Relaxed structures from a DFT study of Sn at the coincidence interface of Mo(110) with Si-terminated 3C-SiC(111)

They can include metastable forms and reference structures, such as a clean host or a free molecule. Learned potentials proposed many of the starting structures, and made any amorphous part.

A periodic cell (C40Mo69Si40Sn), relaxed in r2SCAN with the first 32 atoms held:
150
Lattice="-2.7286 7.7175 0 -10.9142 0 0 0.1092 -0.5503 23.1472" pbc="T T T"
Si -10.949 0.038 20.033
Si -5.492 0.038 20.033
Si -10.917 6.227 20.016
Si -5.46 6.227 20.016
Si -8.182 1.572 20.094
Si -2.725 1.572 20.094
Si -10.912 3.148 20.081
Si -5.455 3.148 20.081
Si -8.202 4.701 20.083
Si -2.745 4.701 20.083
C -7.278 0.025 20.551
C -1.821 0.025 20.551
C -10.006 4.699 20.576
C -4.549 4.699 20.576
C -12.711 6.24 20.667
C -7.254 6.24 20.667
C -10.028 1.592 20.796
C -4.571 1.592 20.796
C -7.26 3.145 20.77
C -1.803 3.145 20.77
Mo -10.318 -0.107 22.623
Mo -4.861 -0.107 22.623
Mo -8.581 2.448 22.64
Mo -3.124 2.448 22.64
Mo -12.339 5.031 22.587
Mo -6.882 5.031 22.587
Mo -7.63 -0.115 22.688
Mo -2.173 -0.115 22.688
Mo -11.343 2.441 22.689
Mo -5.886 2.441 22.689
Mo -9.587 5.02 22.696
Mo -4.13 5.02 22.696
Mo -9.608 1.706 1.72
Mo -6.871 1.722 1.683
Mo -4.151 1.706 1.72
Mo -1.417 1.722 1.687
Mo -10.549 4.269 1.671
Mo -7.817 4.291 1.715
Mo -5.092 4.27 1.676
Mo -2.359 4.294 1.71
Mo -11.458 6.844 1.716
Mo -6.002 6.842 1.715
Mo -8.697 6.862 1.722
Mo -3.242 6.86 1.724
Mo -10.544 0.417 3.925
Mo -7.815 0.416 3.944
Mo -5.085 0.42 3.918
Mo -2.348 0.41 3.941
Mo -11.444 2.99 3.926
Mo -8.704 2.982 3.93
Mo -5.992 2.99 3.924
Mo -3.254 2.994 3.916
Mo -12.349 5.554 3.926
Mo -9.631 5.566 3.931
Mo -6.883 5.551 3.923
Mo -4.176 5.575 3.948
Mo -9.651 1.709 6.149
Mo -4.179 1.728 6.118
Mo -1.44 1.71 6.144
Mo -7.807 4.242 6.149
Mo -10.52 4.263 6.145
Mo -2.345 4.272 6.15
Mo -8.734 6.804 6.088
Mo -3.25 6.842 6.142
Mo -11.474 6.853 6.145
Mo -6.888 1.695 6.184
Mo -5.052 4.267 6.151
Mo -6.004 6.851 6.154
Mo -2.399 0.452 8.346
Sn -5.205 0.316 8.446
Mo -10.645 0.407 8.43
Mo -8.03 0.443 8.409
Mo -11.4 2.984 8.411
Mo -8.743 2.992 8.419
Mo -5.94 3.015 8.427
Mo -3.262 2.994 8.419
Mo -6.819 5.404 8.392
Mo -12.298 5.453 8.4
Mo -9.567 5.607 8.404
Mo -4.098 5.618 8.414
Mo -7.185 -0.088 10.649
Mo -1.662 -0.065 10.635
Mo -9.95 1.635 10.633
Mo -7.352 3.249 10.64
Mo -1.873 3.213 10.628
Mo -10.202 4.626 10.605
Mo -4.719 4.629 10.614
Mo -12.91 6.29 10.638
Mo -7.409 6.259 10.649
Mo -4.487 1.678 10.702
Si -8.225 1.596 12.518
Si -2.76 1.597 12.528
Si -10.98 3.144 12.527
Si -5.531 3.15 12.537
Si -8.267 4.706 12.53
Si -2.805 4.696 12.524
Si -10.979 6.236 12.529
Si -5.52 6.237 12.524
Si -10.955 0.067 12.563
Si -5.499 0.068 12.551
C -10.044 1.607 13.142
C -4.587 1.612 13.141
C -1.867 3.148 13.149
C -7.332 3.151 13.145
C -7.318 0.063 13.163
C -1.859 0.059 13.16
C -10.065 4.688 13.151
C -4.607 4.689 13.151
C -12.781 6.233 13.165
C -7.324 6.24 13.173
Si -7.311 0.057 15.047
Si -1.854 0.056 15.048
Si -10.038 1.604 15.041
Si -4.581 1.608 15.037
Si -7.317 3.143 15.04
Si -1.857 3.143 15.041
Si -10.043 4.687 15.043
Si -4.586 4.688 15.043
Si -12.764 6.227 15.05
Si -7.308 6.229 15.052
C -9.121 0.063 15.641
C -3.664 0.066 15.64
C -6.396 1.601 15.646
C -0.939 1.6 15.648
C -9.127 3.145 15.65
C -3.668 3.147 15.649
C -11.851 4.678 15.644
C -6.395 4.679 15.643
C -9.119 6.228 15.648
C -3.661 6.228 15.647
Si -9.111 0.056 17.541
Si -3.654 0.057 17.541
Si -11.843 4.679 17.544
Si -6.386 4.678 17.544
Si -6.392 1.6 17.555
Si -0.935 1.599 17.556
Si -9.119 3.145 17.561
Si -3.662 3.145 17.56
Si -9.115 6.221 17.551
Si -3.658 6.221 17.551
C -10.913 0.057 18.144
C -5.456 0.057 18.143
C -10.934 6.224 18.115
C -5.477 6.224 18.114
C -8.211 1.609 18.174
C -2.754 1.61 18.175
C -10.934 3.128 18.171
C -5.477 3.129 18.171
C -8.184 4.678 18.163
C -2.727 4.678 18.164

A periodic cell (C40Mo69Si40Sn), relaxed in r2SCAN with the first 32 atoms held:
150
Lattice="-2.7286 7.7175 0 -10.9142 0 0 0.1092 -0.5503 23.1472" pbc="T T T"
Si -10.949 0.038 20.033
Si -5.492 0.038 20.033
Si -10.917 6.227 20.016
Si -5.46 6.227 20.016
Si -8.182 1.572 20.094
Si -2.725 1.572 20.094
Si -10.912 3.148 20.081
Si -5.455 3.148 20.081
Si -8.202 4.701 20.083
Si -2.745 4.701 20.083
C -7.278 0.025 20.551
C -1.821 0.025 20.551
C -10.006 4.699 20.576
C -4.549 4.699 20.576
C -12.711 6.24 20.667
C -7.254 6.24 20.667
C -10.028 1.592 20.796
C -4.571 1.592 20.796
C -7.26 3.145 20.77
C -1.803 3.145 20.77
Mo -10.318 -0.107 22.623
Mo -4.861 -0.107 22.623
Mo -8.581 2.448 22.64
Mo -3.124 2.448 22.64
Mo -12.339 5.031 22.587
Mo -6.882 5.031 22.587
Mo -7.63 -0.115 22.688
Mo -2.173 -0.115 22.688
Mo -11.343 2.441 22.689
Mo -5.886 2.441 22.689
Mo -9.587 5.02 22.696
Mo -4.13 5.02 22.696
Mo -9.6 1.713 1.722
Mo -6.866 1.727 1.686
Mo -4.146 1.711 1.722
Mo -1.409 1.728 1.684
Mo -10.546 4.277 1.674
Mo -7.812 4.298 1.712
Mo -5.087 4.277 1.674
Mo -2.358 4.295 1.712
Mo -11.456 6.845 1.711
Mo -5.994 6.847 1.719
Mo -8.696 6.866 1.725
Mo -3.236 6.871 1.721
Mo -10.532 0.428 3.927
Mo -7.798 0.422 3.943
Mo -5.068 0.427 3.924
Mo -11.439 3.003 3.922
Mo -8.705 3.002 3.912
Mo -5.982 3.003 3.919
Mo -3.242 3.003 3.916
Mo -12.335 5.571 3.927
Mo -9.606 5.581 3.95
Mo -6.876 5.568 3.922
Mo -4.149 5.586 3.937
Mo -2.347 0.431 3.957
Mo -9.646 1.729 6.139
Mo -6.9 1.693 6.108
Mo -1.42 1.726 6.138
Mo -10.504 4.284 6.141
Mo -5.029 4.313 6.111
Mo -8.698 6.844 6.134
Mo -11.439 6.864 6.145
Mo -5.967 6.875 6.136
Mo -4.19 1.737 6.165
Mo -7.783 4.274 6.17
Mo -2.321 4.29 6.155
Mo -3.234 6.867 6.151
Mo -5.087 0.302 8.424
Mo -10.582 0.407 8.43
Mo -7.873 0.48 8.353
Mo -2.396 0.5 8.359
Mo -11.377 2.999 8.405
Mo -8.754 2.995 8.42
Mo -3.17 3.025 8.42
Mo -12.256 5.521 8.398
Mo -9.561 5.613 8.406
Mo -6.818 5.552 8.383
Mo -4.082 5.646 8.417
Sn -5.917 2.938 8.462
Mo -7.136 -0.113 10.622
Mo -1.684 -0.084 10.636
Mo -9.975 1.64 10.634
Mo -4.46 1.591 10.619
Mo -1.872 3.181 10.635
Mo -10.211 4.62 10.606
Mo -4.688 4.621 10.637
Mo -7.475 6.269 10.649
Mo -7.403 3.231 10.704
Mo -12.934 6.27 10.657
Si -8.234 1.578 12.52
Si -2.775 1.579 12.526
Si -10.991 3.13 12.536
Si -5.534 3.126 12.527
Si -8.283 4.688 12.54
Si -2.812 4.678 12.527
Si -10.988 6.224 12.525
Si -5.533 6.221 12.524
Si -10.966 0.057 12.567
Si -5.508 0.058 12.557
C -10.052 1.595 13.147
C -4.597 1.595 13.144
C -4.617 4.671 13.149
C -7.329 0.046 13.159
C -1.872 0.044 13.163
C -7.337 3.133 13.151
C -1.878 3.13 13.151
C -10.08 4.674 13.156
C -12.791 6.22 13.165
C -7.335 6.225 13.166
Si -7.32 0.045 15.047
Si -10.046 1.593 15.044
Si -4.591 1.593 15.042
Si -7.326 3.132 15.038
Si -1.867 3.131 15.043
Si -10.053 4.676 15.047
Si -4.594 4.676 15.04
Si -12.772 6.216 15.05
Si -7.316 6.216 15.049
Si -1.863 0.044 15.05
C -9.129 0.052 15.642
C -3.672 0.053 15.642
C -6.406 1.59 15.647
C -0.947 1.589 15.65
C -11.861 4.668 15.646
C -6.402 4.668 15.641
C -9.127 6.217 15.648
C -3.669 6.216 15.647
C -9.134 3.136 15.652
C -3.677 3.135 15.65
Si -9.115 0.049 17.542
Si -3.659 0.05 17.541
Si -11.848 4.672 17.546
Si -6.39 4.672 17.543
Si -6.397 1.593 17.556
Si -0.94 1.592 17.557
Si -9.124 3.139 17.562
Si -3.667 3.139 17.561
Si -9.12 6.215 17.551
Si -3.662 6.214 17.55
C -10.917 0.051 18.144
C -5.461 0.052 18.144
C -10.938 6.218 18.115
C -5.481 6.218 18.114
C -8.215 1.604 18.175
C -2.758 1.604 18.175
C -10.939 3.123 18.172
C -5.482 3.123 18.171
C -8.188 4.673 18.164
C -2.731 4.673 18.164

A periodic cell (C40Mo69Si40Sn), relaxed in r2SCAN with the first 32 atoms held:
150
Lattice="-2.7286 7.7175 0 -10.9142 0 0 0.1092 -0.5503 23.1472" pbc="T T T"
Si -10.949 0.038 20.033
Si -5.492 0.038 20.033
Si -10.917 6.227 20.016
Si -5.46 6.227 20.016
Si -8.182 1.572 20.094
Si -2.725 1.572 20.094
Si -10.912 3.148 20.081
Si -5.455 3.148 20.081
Si -8.202 4.701 20.083
Si -2.745 4.701 20.083
C -7.278 0.025 20.551
C -1.821 0.025 20.551
C -10.006 4.699 20.576
C -4.549 4.699 20.576
C -12.711 6.24 20.667
C -7.254 6.24 20.667
C -10.028 1.592 20.796
C -4.571 1.592 20.796
C -7.26 3.145 20.77
C -1.803 3.145 20.77
Mo -10.318 -0.107 22.623
Mo -4.861 -0.107 22.623
Mo -8.581 2.448 22.64
Mo -3.124 2.448 22.64
Mo -12.339 5.031 22.587
Mo -6.882 5.031 22.587
Mo -7.63 -0.115 22.688
Mo -2.173 -0.115 22.688
Mo -11.343 2.441 22.689
Mo -5.886 2.441 22.689
Mo -9.587 5.02 22.696
Mo -4.13 5.02 22.696
Mo -9.611 1.712 1.72
Mo -6.872 1.724 1.682
Mo -4.155 1.711 1.724
Mo -1.417 1.725 1.686
Mo -10.552 4.275 1.673
Mo -7.816 4.295 1.716
Mo -5.095 4.277 1.675
Mo -2.362 4.294 1.711
Mo -11.462 6.844 1.716
Mo -6.004 6.847 1.714
Mo -8.701 6.864 1.725
Mo -3.245 6.864 1.723
Mo -10.541 0.432 3.915
Mo -7.809 0.425 3.944
Mo -5.078 0.421 3.937
Mo -2.359 0.426 3.943
Mo -11.457 3.005 3.94
Mo -8.719 2.999 3.915
Mo -5.995 2.994 3.928
Mo -3.256 3 3.913
Mo -12.342 5.564 3.928
Mo -9.628 5.58 3.943
Mo -6.894 5.57 3.925
Mo -4.17 5.581 3.934
Mo -6.918 1.703 6.134
Mo -4.197 1.716 6.149
Mo -1.453 1.729 6.141
Mo -10.514 4.273 6.146
Mo -5.075 4.252 6.115
Mo -11.451 6.859 6.144
Mo -8.722 6.852 6.147
Mo -3.243 6.881 6.096
Mo -9.649 1.716 6.154
Mo -7.823 4.269 6.158
Mo -2.369 4.28 6.182
Mo -5.998 6.853 6.166
Mo -10.621 0.405 8.429
Mo -5.181 0.401 8.433
Mo -7.91 0.471 8.388
Mo -2.498 0.541 8.397
Mo -5.975 2.943 8.397
Mo -11.402 2.971 8.417
Mo -8.748 2.98 8.417
Mo -3.28 2.974 8.415
Mo -12.192 5.481 8.422
Mo -6.895 5.451 8.373
Mo -9.55 5.613 8.415
Sn -4.07 5.699 8.444
Mo -7.107 -0.082 10.647
Mo -9.944 1.624 10.634
Mo -4.492 1.606 10.628
Mo -7.341 3.193 10.626
Mo -1.866 3.201 10.636
Mo -10.173 4.607 10.624
Mo -12.809 6.311 10.647
Mo -7.421 6.29 10.626
Mo -1.668 0.03 10.652
Mo -4.777 4.539 10.708
Si -8.219 1.581 12.527
Si -2.754 1.585 12.523
Si -10.973 3.129 12.535
Si -8.249 4.68 12.518
Si -2.799 4.687 12.508
Si -10.967 6.221 12.529
Si -5.51 6.23 12.513
Si -5.485 0.047 12.565
Si -10.944 0.055 12.569
Si -5.529 3.106 12.553
C -10.037 1.596 13.149
C -4.575 1.586 13.149
C -1.862 3.137 13.147
C -10.05 4.673 13.148
C -4.6 4.672 13.136
C -7.309 0.046 13.16
C -1.85 0.047 13.165
C -7.326 3.127 13.157
C -12.774 6.221 13.167
C -7.313 6.217 13.166
Si -7.307 0.043 15.048
Si -1.85 0.042 15.048
Si -10.035 1.593 15.045
Si -4.575 1.588 15.046
Si -7.314 3.129 15.047
Si -1.854 3.132 15.039
Si -10.037 4.675 15.041
Si -4.582 4.673 15.029
Si -12.761 6.214 15.048
Si -7.302 6.213 15.049
C -3.66 0.049 15.644
C -9.117 0.051 15.641
C -0.937 1.589 15.649
C -3.666 3.135 15.647
C -11.846 4.667 15.643
C -6.389 4.665 15.641
C -9.114 6.216 15.646
C -3.659 6.213 15.643
C -6.392 1.587 15.65
C -9.123 3.134 15.654
Si -9.109 0.049 17.541
Si -3.651 0.048 17.542
Si -11.84 4.671 17.544
Si -6.382 4.671 17.543
Si -3.656 6.212 17.548
Si -6.39 1.591 17.558
Si -0.934 1.592 17.556
Si -9.118 3.138 17.563
Si -3.66 3.139 17.559
Si -9.112 6.214 17.55
C -10.912 0.05 18.143
C -5.454 0.05 18.145
C -10.932 6.217 18.115
C -5.474 6.217 18.115
C -8.209 1.603 18.175
C -2.753 1.603 18.174
C -10.933 3.122 18.172
C -5.475 3.122 18.171
C -8.181 4.672 18.164
C -2.725 4.672 18.163

A periodic cell (C40Mo69Si40Sn), relaxed in r2SCAN with the first 32 atoms held:
150
Lattice="-2.7286 7.7175 0 -10.9142 0 0 0.1092 -0.5503 23.1472" pbc="T T T"
Si -10.949 0.038 20.033
Si -5.492 0.038 20.033
Si -10.917 6.227 20.016
Si -5.46 6.227 20.016
Si -8.182 1.572 20.094
Si -2.725 1.572 20.094
Si -10.912 3.148 20.081
Si -5.455 3.148 20.081
Si -8.202 4.701 20.083
Si -2.745 4.701 20.083
C -7.278 0.025 20.551
C -1.821 0.025 20.551
C -10.006 4.699 20.576
C -4.549 4.699 20.576
C -12.711 6.24 20.667
C -7.254 6.24 20.667
C -10.028 1.592 20.796
C -4.571 1.592 20.796
C -7.26 3.145 20.77
C -1.803 3.145 20.77
Mo -10.318 -0.107 22.623
Mo -4.861 -0.107 22.623
Mo -8.581 2.448 22.64
Mo -3.124 2.448 22.64
Mo -12.339 5.031 22.587
Mo -6.882 5.031 22.587
Mo -7.63 -0.115 22.688
Mo -2.173 -0.115 22.688
Mo -11.343 2.441 22.689
Mo -5.886 2.441 22.689
Mo -9.587 5.02 22.696
Mo -4.13 5.02 22.696
Mo -9.606 1.709 1.716
Mo -6.87 1.729 1.687
Mo -4.149 1.711 1.722
Mo -1.412 1.731 1.683
Mo -10.545 4.279 1.673
Mo -7.814 4.297 1.712
Mo -5.091 4.277 1.674
Mo -2.357 4.296 1.713
Mo -11.458 6.848 1.714
Mo -5.999 6.847 1.716
Mo -8.698 6.866 1.724
Mo -3.241 6.863 1.726
Mo -10.537 0.429 3.925
Mo -7.801 0.423 3.949
Mo -5.081 0.434 3.924
Mo -2.344 0.427 3.942
Mo -11.44 2.998 3.923
Mo -8.712 3.001 3.906
Mo -5.981 3 3.928
Mo -3.258 3.008 3.93
Mo -12.338 5.569 3.929
Mo -9.624 5.586 3.936
Mo -6.882 5.568 3.917
Mo -4.157 5.58 3.941
Mo -6.903 1.716 6.135
Mo -4.182 1.735 6.143
Mo -1.433 1.722 6.144
Mo -10.515 4.275 6.134
Mo -7.824 4.255 6.122
Mo -2.334 4.269 6.149
Mo -11.46 6.867 6.137
Mo -5.971 6.888 6.104
Mo -3.23 6.858 6.147
Mo -9.636 1.725 6.153
Mo -5.074 4.289 6.18
Mo -8.703 6.862 6.15
Mo -10.591 0.415 8.432
Mo -7.896 0.45 8.372
Mo -5.142 0.425 8.402
Mo -2.431 0.471 8.367
Mo -5.924 2.879 8.449
Mo -11.399 2.974 8.409
Mo -8.711 2.991 8.416
Mo -3.234 2.986 8.417
Mo -12.257 5.478 8.39
Sn -6.771 5.489 8.418
Mo -9.6 5.635 8.394
Mo -3.997 5.614 8.427
Mo -7.118 -0.071 10.638
Mo -1.659 -0.091 10.638
Mo -9.964 1.626 10.626
Mo -4.488 1.638 10.631
Mo -7.338 3.143 10.635
Mo -1.878 3.178 10.643
Mo -10.211 4.615 10.599
Mo -4.647 4.595 10.617
Mo -12.895 6.285 10.642
Mo -7.542 6.305 10.785
Si -8.229 1.59 12.528
Si -2.769 1.582 12.525
Si -10.986 3.131 12.533
Si -5.528 3.132 12.532
Si -8.273 4.672 12.532
Si -2.808 4.687 12.524
Si -10.972 6.226 12.525
Si -5.523 6.226 12.508
Si -10.957 0.057 12.566
Si -5.512 0.079 12.598
C -10.048 1.599 13.146
C -1.873 3.135 13.147
C -4.611 4.677 13.147
C -1.863 0.049 13.16
C -7.329 0.054 13.173
C -4.587 1.606 13.155
C -7.33 3.134 13.158
C -10.071 4.671 13.153
C -12.779 6.224 13.164
C -7.327 6.222 13.159
Si -1.858 0.047 15.046
Si -10.043 1.596 15.045
Si -4.583 1.6 15.05
Si -7.319 3.136 15.045
Si -1.862 3.135 15.04
Si -10.048 4.678 15.045
Si -4.59 4.682 15.038
Si -12.766 6.219 15.049
Si -7.311 6.22 15.038
Si -7.318 0.05 15.058
C -9.127 0.056 15.646
C -3.668 0.055 15.64
C -0.944 1.593 15.649
C -11.855 4.671 15.644
C -6.398 4.674 15.641
C -9.121 6.22 15.646
C -3.663 6.221 15.646
C -6.4 1.594 15.654
C -9.13 3.138 15.653
C -3.671 3.142 15.652
Si -9.114 0.052 17.544
Si -3.656 0.051 17.54
Si -11.845 4.674 17.545
Si -6.388 4.676 17.543
Si -3.66 6.217 17.55
Si -6.394 1.595 17.559
Si -0.938 1.595 17.557
Si -9.121 3.141 17.562
Si -3.664 3.142 17.562
Si -9.116 6.216 17.55
C -10.916 0.053 18.145
C -5.458 0.053 18.144
C -10.935 6.22 18.115
C -5.478 6.22 18.115
C -8.213 1.606 18.176
C -2.756 1.605 18.174
C -10.937 3.125 18.172
C -5.479 3.126 18.172
C -8.185 4.675 18.164
C -2.728 4.675 18.165

A periodic cell (C40Mo69Si40Sn), relaxed in r2SCAN with the first 32 atoms held:
150
Lattice="-2.7286 7.7175 0 -10.9142 0 0 0.1092 -0.5503 23.1472" pbc="T T T"
Si -10.949 0.038 20.033
Si -5.492 0.038 20.033
Si -10.917 6.227 20.016
Si -5.46 6.227 20.016
Si -8.182 1.572 20.094
Si -2.725 1.572 20.094
Si -10.912 3.148 20.081
Si -5.455 3.148 20.081
Si -8.202 4.701 20.083
Si -2.745 4.701 20.083
C -7.278 0.025 20.551
C -1.821 0.025 20.551
C -10.006 4.699 20.576
C -4.549 4.699 20.576
C -12.711 6.24 20.667
C -7.254 6.24 20.667
C -10.028 1.592 20.796
C -4.571 1.592 20.796
C -7.26 3.145 20.77
C -1.803 3.145 20.77
Mo -10.318 -0.107 22.623
Mo -4.861 -0.107 22.623
Mo -8.581 2.448 22.64
Mo -3.124 2.448 22.64
Mo -12.339 5.031 22.587
Mo -6.882 5.031 22.587
Mo -7.63 -0.115 22.688
Mo -2.173 -0.115 22.688
Mo -11.343 2.441 22.689
Mo -5.886 2.441 22.689
Mo -9.587 5.02 22.696
Mo -4.13 5.02 22.696
Mo -9.612 1.712 1.72
Mo -6.871 1.728 1.684
Mo -4.156 1.713 1.723
Mo -1.419 1.727 1.682
Mo -10.56 4.278 1.674
Mo -7.821 4.297 1.712
Mo -5.097 4.278 1.673
Mo -2.366 4.296 1.715
Mo -11.464 6.85 1.71
Mo -8.703 6.861 1.721
Mo -6.008 6.85 1.718
Mo -3.244 6.865 1.727
Mo -10.558 0.436 3.936
Mo -7.817 0.423 3.945
Mo -5.097 0.426 3.92
Mo -2.357 0.425 3.942
Mo -11.451 3.001 3.926
Mo -8.719 3.003 3.909
Mo -6 3.004 3.928
Mo -3.262 3.004 3.908
Mo -12.351 5.573 3.926
Mo -9.631 5.586 3.942
Mo -6.886 5.566 3.938
Mo -4.179 5.588 3.939
Mo -9.652 1.719 6.146
Mo -6.93 1.711 6.14
Mo -4.21 1.692 6.114
Mo -10.511 4.273 6.137
Mo -2.347 4.314 6.118
Mo -8.726 6.847 6.147
Mo -11.466 6.872 6.144
Mo -6.02 6.86 6.142
Mo -3.266 6.869 6.138
Mo -1.469 1.732 6.168
Mo -7.83 4.276 6.15
Mo -5.059 4.265 6.162
Mo -10.61 0.421 8.42
Mo -7.935 0.443 8.384
Mo -5.181 0.406 8.425
Mo -2.459 0.414 8.374
Mo -11.376 2.999 8.417
Mo -8.751 2.99 8.413
Mo -6.06 2.957 8.404
Mo -12.302 5.478 8.373
Mo -6.87 5.461 8.382
Mo -9.582 5.634 8.413
Mo -4.156 5.731 8.418
Sn -3.321 3.065 8.461
Mo -7.119 -0.074 10.648
Mo -9.925 1.599 10.628
Mo -7.344 3.191 10.636
Mo -10.165 4.602 10.618
Mo -4.745 4.648 10.603
Mo -12.902 6.296 10.624
Mo -7.428 6.291 10.623
Mo -1.65 -0.061 10.655
Mo -4.551 1.6 10.658
Mo -1.778 3.128 10.698
Si -8.205 1.584 12.528
Si -2.759 1.576 12.525
Si -10.949 3.118 12.546
Si -5.512 3.13 12.531
Si -8.246 4.687 12.52
Si -2.79 4.678 12.504
Si -10.964 6.218 12.521
Si -5.504 6.216 12.524
Si -10.93 0.047 12.565
Si -5.485 0.046 12.57
C -4.576 1.593 13.148
C -1.855 3.129 13.147
C -4.589 4.668 13.148
C -7.303 0.043 13.162
C -1.844 0.04 13.157
C -10.021 1.585 13.154
C -7.313 3.136 13.15
C -10.046 4.671 13.15
C -12.762 6.212 13.164
C -7.306 6.219 13.168
Si -7.302 0.043 15.05
Si -1.843 0.043 15.046
Si -10.026 1.589 15.05
Si -4.572 1.591 15.043
Si -7.305 3.132 15.042
Si -1.845 3.131 15.036
Si -10.031 4.676 15.043
Si -4.573 4.674 15.039
Si -12.753 6.212 15.048
Si -7.295 6.215 15.052
C -9.111 0.049 15.644
C -3.653 0.052 15.642
C -6.388 1.589 15.649
C -0.929 1.588 15.648
C -3.658 3.134 15.648
C -11.84 4.666 15.643
C -6.382 4.667 15.643
C -9.108 6.216 15.647
C -3.651 6.215 15.646
C -9.116 3.135 15.652
Si -9.105 0.048 17.543
Si -3.647 0.049 17.541
Si -11.837 4.671 17.544
Si -6.379 4.672 17.544
Si -3.652 6.214 17.55
Si -6.387 1.592 17.557
Si -0.93 1.592 17.556
Si -9.113 3.138 17.562
Si -3.655 3.138 17.56
Si -9.109 6.214 17.551
C -10.908 0.05 18.144
C -5.451 0.051 18.144
C -10.928 6.217 18.115
C -5.471 6.218 18.115
C -8.206 1.603 18.175
C -2.749 1.603 18.175
C -10.929 3.122 18.172
C -5.472 3.122 18.171
C -8.178 4.673 18.164
C -2.721 4.672 18.163

A periodic cell (C40Mo69Si40Sn), relaxed in r2SCAN with the first 32 atoms held:
150
Lattice="-2.7286 7.7175 0 -10.9142 0 0 0.1092 -0.5503 23.1472" pbc="T T T"
Si -10.949 0.038 20.033
Si -5.492 0.038 20.033
Si -10.917 6.227 20.016
Si -5.46 6.227 20.016
Si -8.182 1.572 20.094
Si -2.725 1.572 20.094
Si -10.912 3.148 20.081
Si -5.455 3.148 20.081
Si -8.202 4.701 20.083
Si -2.745 4.701 20.083
C -7.278 0.025 20.551
C -1.821 0.025 20.551
C -10.006 4.699 20.576
C -4.549 4.699 20.576
C -12.711 6.24 20.667
C -7.254 6.24 20.667
C -10.028 1.592 20.796
C -4.571 1.592 20.796
C -7.26 3.145 20.77
C -1.803 3.145 20.77
Mo -10.318 -0.107 22.623
Mo -4.861 -0.107 22.623
Mo -8.581 2.448 22.64
Mo -3.124 2.448 22.64
Mo -12.339 5.031 22.587
Mo -6.882 5.031 22.587
Mo -7.63 -0.115 22.688
Mo -2.173 -0.115 22.688
Mo -11.343 2.441 22.689
Mo -5.886 2.441 22.689
Mo -9.587 5.02 22.696
Mo -4.13 5.02 22.696
Mo -9.607 1.708 1.72
Mo -6.868 1.726 1.682
Mo -4.149 1.71 1.72
Mo -1.413 1.726 1.682
Mo -10.548 4.277 1.669
Mo -7.814 4.292 1.71
Mo -5.092 4.277 1.673
Mo -2.356 4.293 1.711
Mo -11.456 6.845 1.715
Mo -5.999 6.846 1.715
Mo -8.696 6.864 1.726
Mo -3.238 6.862 1.723
Mo -10.528 0.425 3.921
Mo -7.801 0.421 3.946
Mo -5.083 0.429 3.923
Mo -2.344 0.419 3.931
Mo -11.437 3 3.917
Mo -8.707 3.002 3.912
Mo -5.975 2.991 3.94
Mo -3.256 3 3.914
Mo -12.342 5.566 3.933
Mo -9.615 5.579 3.941
Mo -6.885 5.562 3.92
Mo -4.154 5.574 3.935
Mo -9.626 1.722 6.141
Mo -6.9 1.726 6.136
Mo -1.413 1.747 6.1
Mo -5.055 4.266 6.136
Mo -2.328 4.278 6.149
Mo -6.002 6.832 6.09
Mo -11.426 6.857 6.135
Mo -4.153 1.707 6.179
Mo -10.504 4.276 6.151
Mo -7.803 4.277 6.16
Mo -8.716 6.851 6.153
Mo -3.243 6.852 6.152
Mo -10.524 0.387 8.398
Mo -5.217 0.418 8.446
Mo -7.897 0.477 8.366
Sn -2.447 0.473 8.364
Mo -11.403 2.975 8.422
Mo -8.714 3.011 8.419
Mo -5.971 2.996 8.412
Mo -3.282 3.093 8.444
Mo -12.266 5.489 8.39
Mo -6.815 5.493 8.4
Mo -9.563 5.619 8.418
Mo -4.08 5.58 8.388
Mo -7.134 -0.076 10.648
Mo -9.939 1.64 10.62
Mo -4.572 1.675 10.634
Mo -7.353 3.214 10.639
Mo -1.898 3.245 10.644
Mo -10.2 4.619 10.617
Mo -4.74 4.632 10.624
Mo -12.938 6.295 10.636
Mo -7.502 6.256 10.652
Mo -1.63 -0.128 10.771
Si -8.232 1.596 12.526
Si -2.781 1.591 12.506
Si -10.994 3.133 12.531
Si -5.537 3.135 12.537
Si -8.278 4.688 12.535
Si -2.817 4.697 12.533
Si -10.986 6.224 12.527
Si -5.544 6.217 12.535
Si -10.94 0.065 12.591
Si -5.511 0.062 12.568
C -1.871 0.053 13.149
C -4.597 1.601 13.147
C -1.882 3.141 13.148
C -7.331 0.054 13.161
C -10.047 1.608 13.153
C -7.337 3.142 13.154
C -10.075 4.675 13.153
C -4.618 4.677 13.156
C -12.782 6.225 13.177
C -7.341 6.225 13.172
Si -1.86 0.048 15.036
Si -7.32 0.05 15.049
Si -10.043 1.601 15.05
Si -4.587 1.598 15.041
Si -7.322 3.137 15.045
Si -1.867 3.136 15.038
Si -10.051 4.68 15.045
Si -4.592 4.68 15.046
Si -12.769 6.22 15.059
Si -7.316 6.221 15.053
C -9.127 0.058 15.646
C -3.668 0.057 15.638
C -6.403 1.594 15.649
C -0.947 1.593 15.645
C -11.857 4.67 15.646
C -6.401 4.673 15.646
C -9.127 6.222 15.648
C -3.668 6.222 15.646
C -9.131 3.142 15.655
C -3.675 3.139 15.653
Si -9.114 0.053 17.544
Si -3.656 0.053 17.54
Si -11.847 4.674 17.546
Si -6.389 4.675 17.546
Si -6.395 1.595 17.557
Si -0.94 1.594 17.555
Si -9.122 3.142 17.564
Si -3.665 3.141 17.562
Si -9.119 6.217 17.551
Si -3.662 6.218 17.55
C -10.917 0.054 18.144
C -5.458 0.053 18.143
C -10.937 6.22 18.116
C -5.48 6.221 18.115
C -8.214 1.606 18.176
C -2.757 1.606 18.175
C -10.938 3.124 18.172
C -5.48 3.125 18.172
C -8.187 4.676 18.165
C -2.73 4.676 18.164
